Simulation summary

Within r2SCAN+rVV10, a zero-bias junction of FE Hf0.5Zr0.5O2(001) (Pca2_1) with Ti-terminated TiN(111) on both sides (8 cation planes thick, ordered alloy, rock-salt TiN strained to fit the film, abrupt single-domain model, polarization counted from cubic fluorite, with 1/2 O removed for each outermost cation at its top interface, polarized away from the top interface, at the interface that the polarization points toward) (remark: not checked against measurements; the film became distorted at an interface; the film reconstructed here) is found to have an areal density of contacts from the film's O to the electrode's Ti of 22.7 per nm², a shortest length of contacts from the film's O to the electrode's Ti of 2.09 Å, a mean length of contacts from the film's O to the electrode's Ti of 2.18 Å, an areal density of contacts from the film's Hf to the electrode's Ti of 12.6 per nm², a shortest length of contacts from the film's Hf to the electrode's Ti of 2.87 Å and a mean length of contacts from the film's Hf to the electrode's Ti of 3.27 Å.
a shorted capacitor of monoclinic (P21/c) ZrO2 (001) between Ti-ended TiN(111) electrodes (8 cation planes thick, clamped to the polar phase's lattice, twofold axis a along the polar phase's long axis, rock-salt TiN strained to fit the film, abrupt single-domain model, at the wider of its two interfaces) was studied in r2SCAN+rVV10 (remark: not checked against measurements; the film reconstructed here), where its areal density of contacts from the film's O to the electrode's Ti equals 22.5 per nm², its shortest length of contacts from the film's O to the electrode's Ti equals 2.02 Å, its mean length of contacts from the film's O to the electrode's Ti equals 2.16 Å, its areal density of contacts from the film's Zr to the electrode's Ti equals 23.8 per nm², its shortest length of contacts from the film's Zr to the electrode's Ti equals 2.86 Å and its mean length of contacts from the film's Zr to the electrode's Ti equals 3.28 Å.
a shorted capacitor of tetragonal (P4mm) PbTiO3 (001) between TiN(001) electrodes (17 cation planes thick, ending in PbO, rock-salt TiN strained to fit the film, abrupt single-domain model, at the interface that the polarization points away from) was studied in r2SCAN+rVV10 (remark: not checked against measurements; the electrode is strained by up to 8.1%), where its areal density of contacts from the film's O to the electrode's Ti equals 6.6 per nm², its shortest length of contacts from the film's O to the electrode's Ti equals 1.77 Å, its mean length of contacts from the film's O to the electrode's Ti equals 1.77 Å, its areal density of contacts from the film's Pb to the electrode's Ti equals 33.2 per nm², its shortest length of contacts from the film's Pb to the electrode's Ti equals 3.31 Å and its mean length of contacts from the film's Pb to the electrode's Ti equals 3.58 Å.
Within r2SCAN+rVV10, a wurtzite-phase Zn0.67Mg0.33O (0001) layer between two grounded Ti-terminated TiN (111) contacts (8 cation planes thick, ordered alloy with zigzag chains of the rarer cation, rock-salt TiN strained to fit the film, single domain, at the interface that the polarization points toward) (remark: not checked against measurements; the electrode is strained by up to 6.1%; an interface reacted; the film reconstructed here) is found to have an areal density of contacts from the film's O to the electrode's Ti of 33.0 per nm², a shortest length of contacts from the film's O to the electrode's Ti of 2.03 Å, a mean length of contacts from the film's O to the electrode's Ti of 2.07 Å, an areal density of contacts from the film's Mg to the electrode's Ti of 11.0 per nm², a shortest length of contacts from the film's Mg to the electrode's Ti of 3.00 Å and a mean length of contacts from the film's Mg to the electrode's Ti of 3.01 Å.